Simulation summary

Cr₂GeO₅ (Cmcm) by r2SCAN+U → mass per unit volume 4.95 g cm⁻³, energy relative to competing phases 91 meV/atom
PtO₂(NO₂)(NO₃) (P4₂) by r2SCAN+rVV10 → volume per atom 13.1 Å³ per atom
CsScO₂ (Cmce) by HSE06 → calculated minimum direct band gap 4.85 eV, mass per unit volume 3.86 g cm⁻³, energy relative to competing phases 49 meV/atom
ZnIn₂SnO₆ (R3) by r2SCAN+rVV10 → calculated Eg 1.88 eV
VNiSi2 (P21) by r2SCAN → mass per unit volume 5.67 g cm⁻³, energy relative to competing phases 129 meV/atom, cohesive energy of the solid 5.06 eV atom⁻¹, Fermi-level density of states 0.61 per eV per atom
GeSi₂P₄ (I-42m) by r2SCAN+rVV10 → heat of formation -0.09 eV atom⁻¹
Mn₆Cu₃Ga (C2) by r2SCAN → incompressibility 101 GPa
Mo4C (P21) by r2SCAN → heat of formation -0.04 eV atom⁻¹
LuAlB2O6 (C2/c) by r2SCAN → mass per unit volume 6.28 g cm⁻³, energy relative to competing phases 32 meV/atom, cohesive energy of the solid 6.86 eV atom⁻¹
TaRh₃Si (P2/m) by r2SCAN → heat of formation -0.70 eV atom⁻¹
CuInGe₂P₄ (P2₁2₁2₁) by r2SCAN+rVV10 → total magnetic moment per atom 0.00 μB per atom
(11-20)-oriented Zr₃O surface (P6₂22) by r2SCAN → work function Φ 3.97 eV
ordered In₀.₅Al₀.₅Se (I4/mcm) by optB86b-vdW → total magnetic moment per atom 0.00 μB per atom
CuSbSe (Pmn2₁) by r2SCAN+DMFT at 600 K with a fixed double counting, paramagnetic → Eg (DMFT, paramagnetic) 0.0 eV, DFT+DMFT mass enhancement factor 1.00, Sommerfeld parameter γ per f.u. in dynamical mean-field theory (DMFT) 1.8 mJ/(mol K²), largest instantaneous local magnetic moment along one axis from DMFT 0.41 Bohr magnetons, largest long-lived local moment of the paramagnet along a single axis from dynamical mean-field theory 0.01 Bohr magnetons
La₂CuFeO₆ (P2₁/c), double counting: fixed, kelvin: 600 by PBEsol+DMFT at 600 K with a fixed double counting, paramagnetic → Eg (DMFT, paramagnetic) 0.0 eV, largest long-lived local moment of the paramagnet along a single axis from dynamical mean-field theory 2.74 Bohr magnetons, largest instantaneous local magnetic moment along one axis from DMFT 3.00 Bohr magnetons
Cu₅O₄F (P-1) by HSE06 → calculated Eg 1.13 eV